Simulation summary

At the PBEsol level, the Fe$_2$Al (101) surface in I4/mmm (13.6 Å thick) shows a density of states within about 0.2 eV of the Fermi level of 0.797 states/eV per atom, a spin polarisation near the Fermi level of 4.27 % and a largest spin moment on one atom of 2.526 μB.
At the PBEsol level, Cs$_2$KRbTe$_6$ in Cm shows a volume of 40.3 Å³/atom.
According to N12, a (10-10) film of CsBr (about 13 Å thick, with Tl for the outermost Cs) has an electron affinity of 1.93 eV.
According to r2SCAN+SOC, YHf$_5$N$_6$ in C2/m has a density of states within about 0.4 eV of the Fermi level of 0.294 states/eV per atom.
According to HSE06, Ni$_4$Co$_8$Pd$_3$Pt in P3m1 (remark: doubtful) has a volume of 13.0 Å³/atom.
At the PBEsol level, the Ta$_3$B$_2$ (101) surface in P4/mbm (7.2 Å thick) shows a density of states within about 0.2 eV of the Fermi level of 0.483 states/eV per atom.
According to AM05, Ru substituting for Pb (RuPb) in pyrite-type lead(IV) oxide in Pa$\bar{3}$ (substituted fraction x = 1/8) (remark: doubtful: the moment doesn't fit the electron count, so bands are partly filled on this k-mesh) has a net spin moment of the cell of 2.47 μB and a largest spin moment on one atom of 1.519 μB.
At the PET-OMAD-S (machine-learned potential) level, KRbCd$_2$Ir$_2$Cl$_{12}$ in C2 shows a bulk modulus of 18 GPa.
At the r2SCAN level, the (110) surface of CaAg2In in Fm-3m (9.8 Å film) shows a mean distance to the nearest neighbour of 2.930 Å, a distance between the film's outermost nuclei of 8.528 Å and a shortest distance between two atoms of 2.881 Å.
At the PBEsol+DMFT level, W$_4$Ru$_3$Ni in Fmmm shows a largest lasting moment of a d shell in the paramagnet of 0.060 μB, a largest instantaneous moment of a d shell of 1.531 μB and a mass enhancement of the quasiparticles of 1.095.
At the GFN1-xTB (tight binding) level, a neutral Ge interstitial (Ge$_\text{i}$) in ordered Ge$_{0.25}$Si$_{0.75}$ in Cmcm (32-atom supercell at +2.4% (010) epitaxial strain) shows a calculated gap between filled and empty levels of 0.068 eV.
According to HSE06, a neutral Hf vacancy in HfPt2NiSi4 in Pm (32-atom cell, from the pure elements) (remark: doubtful: it includes the strain energy of another functional's geometry) has a formation energy of 2.32 eV.
According to B3LYP, a neutral Ba vacancy (9-fold site) in Ba3Mg2Cu2Sb4 in P-3m1 (44-atom cell) has a calculated gap between filled and empty levels of 0.000 eV.
According to r2SCAN, HfTiSi2O8 in P3 has a lattice constant a of 5.622 Å and a lattice constant c of 9.290 Å.
According to mBEEF, the HfH$_2$Se$_2$ (110) surface in C2/m (13.2 Å thick) has an electron affinity of 5.32 eV.
At the r2SCAN level, SrPbSn2O6 in I-42m (remark: doubtful: the cell and its end members may not have kept one structure) shows an energy of mixing from SrSnO3 and PbSnO3 in the I4/mcm structure of -1.750 meV/atom.
At the BEEF-vdW level, NbMoSeTe$_3$ in P3m1 shows a density of states within about 0.4 eV of the Fermi level of 0.572 states/eV per atom.
According to r2SCAN, CaTi$_2$Ga$_4$ in I4/mmm has a volume of 17.7 Å³/atom.
At the r2SCAN level, the WPt$_5$Zn$_4$ (101) surface in P4/mmm (5.5 Å thick) shows a surface energy of 1.67 J/m2.
According to r2SCAN, Sr$_2$Ca$_6$Ir in Fm$\bar{3}$m has a formation energy of -0.15 eV/atom.
According to r2SCAN+rVV10, Se substituting for Te (SeTe) (site 3 of 4) in GeBi$_4$Te$_7$ in P$\bar{3}$m1 (Se doping level: 14.3%) has a calculated widest gap near the Fermi level of 0.711 eV and a calculated gap between filled and empty levels of 0.711 eV. Measurements on undoped GeBi4Te7 (P-3m1) find a band gap of 0.21 eV (electrical resistivity).
According to PBEsol, ScNbO$_4$ (scandium niobate) in Cmcm has a volume of 14.1 Å³/atom.
At the PBEsol level, Rh$_3$InGaS$_2$ in R$\bar{3}$m shows a calculated band gap of 0.00 eV.
According to HSE12s, a (110) film of RuNi$_2$Cu$_2$Al$_5$ (film thickness ~8 Å, plane indexed on the ordered lattice, In replacing the outermost Al atoms) has a density of states within about 0.2 eV of the Fermi level of 0.343 states/eV per atom.
At the HISS level, Cu$_{10}$Hg$_4$AlGa in Cmmm shows a volume of 14.4 Å³/atom.
At the AM05 level, neutral interstitial O (O$_\text{i}$) in HfCo$_6$As$_4$ in P$\bar{6}$m2 (33-atom supercell) shows a density of states within about 0.4 eV of the Fermi level of 0.724 states/eV per atom.
According to PET-MAD-S 1.6 (machine-learned potential), the Sc$_3$AsTe (010) surface in P2$_1$/m (5.9 Å thick) has a surface energy of 1.22 J/m2.
According to M11-L, Te substituting for Se (site 2 of 3) in Ba2GeSe4 in P21/m (1 in 16) has a calculated widest gap near the Fermi level of 1.725 eV and a calculated gap between filled and empty levels of 1.725 eV.
At the HSE06 level, the (010) surface of CsRbIn2O2 in Cm (5.3 Å film) (remark: doubtful: the cell's symmetry or starting geometry may have kept it from a lower structure) shows a distance between the film's outermost nuclei of 4.394 Å.
At the DD-r2SCANH level, Te substituting for Cl (TeCl) in La$_2$CN$_3$Cl in Cmmm (substituted fraction x = 1/4) (remark: doubtful: the run may have ended in a false, metastable or unconverged electronic or spin state) shows a calculated widest gap near the Fermi level of 2.793 eV, a calculated gap between filled and empty levels of 0.000 eV, a net spin moment of the cell of 0.000 μB and a largest spin moment on one atom of 0.053 μB.
According to HSE06, C substituting for N (CN) (site 3 of 4) in In$_6$N$_4$PAs in P3m1 (substituted fraction x = 1/12) (remark: doubtful) has a net spin moment of the cell of 0.500 μB and a largest spin moment on one atom of 0.097 μB.
At the HSE06 level, a neutral Ni vacancy (VNi) in PdNiIn$_2$ in Fm$\bar{3}$m (32-atom supercell) shows a density of states within about 0.4 eV of the Fermi level of 0.312 states/eV per atom.